Computed values

Crystal  Symmetry  Method  Result
AgFeSe2  Pna21  r²SCAN  maximum eigenvalue of the hole effective-mass tensor 1.04 m₀; energy separation between the highest and second-highest valence bands at the VBM k-point 0.67 eV; minimum energy separation to the next conduction band for states near the CBM 0.00 eV; minimum splitting between the top two valence bands near the VBM 0.52 eV
monoclinic Br1 I1 Pd1  Pc, #7  r2SCAN+rVV10  maximum eigenvalue of the hole effective-mass tensor 3.46 m₀; hole DOS mass 1.31 m₀; energy separation between the highest and second-highest valence bands at the VBM k-point 0.25 eV; minimum splitting between the top two valence bands near the VBM 0.04 eV
monoclinic Ge1 I4 Mg1  P2$_{1}$/m, #11  r2SCAN+rVV10  maximum eigenvalue of the hole effective-mass tensor 7.07 m₀; energy separation between the highest and second-highest valence bands at the VBM k-point 0.32 eV; minimum energy separation to the next conduction band for states near the CBM 0.04 eV; minimum splitting between the top two valence bands near the VBM 0.09 eV; smallest principal electron effective mass in the layer plane 0.24 m₀; intralayer anisotropy factor of m$_{e}$* (largest/smallest) 7.9
BaPb4Se5  I4/m  r2SCAN+rVV10  maximum eigenvalue of the hole effective-mass tensor 0.66 m₀; energy separation between the highest and second-highest valence bands at the VBM k-point 0.42 eV; minimum energy separation to the next conduction band for states near the CBM 0.44 eV; minimum splitting between the top two valence bands near the VBM 0.17 eV; average effective mass of the heavier carrier 0.46 m₀
trigonal Bi2 O6 Sr1  P$\bar{3}$1m, #162  r²SCAN  maximum eigenvalue of the hole effective-mass tensor 9.53 m₀; energy separation between the highest and second-highest valence bands at the VBM k-point 0.42 eV; minimum energy separation to the next conduction band for states near the CBM 2.16 eV; minimum splitting between the top two valence bands near the VBM 0.08 eV; energy separation between the CBM and the opposite-spin conduction band edge 0.00 eV; energy separation between the VBM and the opposite-spin valence band edge 0.00 eV
In2IBr  Pmmn  r2SCAN+rVV10  maximum eigenvalue of the hole effective-mass tensor 1.00 m₀; energy separation between the highest and second-highest valence bands at the VBM k-point 0.21 eV; minimum energy separation to the next conduction band for states near the CBM 0.59 eV; minimum splitting between the top two valence bands near the VBM 0.00 eV; average effective mass of the heavier carrier 0.27 m₀
cubic I1 Nb1 Se1  F$\bar{4}$3m, #216  r²SCAN  maximum eigenvalue of the hole effective-mass tensor 13.25 m₀; energy separation between the highest and second-highest valence bands at the VBM k-point 0.21 eV; minimum energy separation to the next conduction band for states near the CBM 0.18 eV; minimum splitting between the top two valence bands near the VBM 0.00 eV
LiSr2AgAs2  P-6m2  r2SCAN+rVV10  maximum eigenvalue of the hole effective-mass tensor 1.12 m₀; energy separation between the highest and second-highest valence bands at the VBM k-point 0.00 eV; limited DOS effective mass of electrons 0.10 m₀
tetragonal Cl1 Se2 Tl5  P4/ncc, #130  r2SCAN+rVV10  maximum eigenvalue of the hole effective-mass tensor 0.37 m₀; energy separation between the highest and second-highest valence bands at the VBM k-point 0.54 eV; minimum energy separation to the next conduction band for states near the CBM 0.12 eV; minimum splitting between the top two valence bands near the VBM 0.45 eV; energy separation between the CBM and the opposite-spin conduction band edge 0.00 eV; energy separation between the VBM and the opposite-spin valence band edge 0.00 eV
monoclinic Cl2 In1 Tl1  C2/m, #12  r²SCAN  maximum eigenvalue of the hole effective-mass tensor 2.11 m₀; hole DOS mass 0.94 m₀; energy separation between the highest and second-highest valence bands at the VBM k-point 1.12 eV; minimum splitting between the top two valence bands near the VBM 0.96 eV; average in-plane m$_{h}$* 0.34 m₀
CuAsTe2  P63mc  GGA-PBE  maximum eigenvalue of the hole effective-mass tensor 0.85 m₀; hole DOS mass 2.29 m₀; energy separation between the highest and second-highest valence bands at the VBM k-point 0.34 eV; minimum splitting between the top two valence bands near the VBM 0.00 eV; n-type Fermi surface complexity factor N$_{v}$*K* 7.8
cubic Mn4 S1 Se3  Pm$\bar{3}$m, #221  r2SCAN+rVV10  maximum eigenvalue of the hole effective-mass tensor 0.56 m₀; energy separation between the highest and second-highest valence bands at the VBM k-point 0.03 eV; minimum energy separation to the next conduction band for states near the CBM 0.00 eV; minimum splitting between the top two valence bands near the VBM 0.00 eV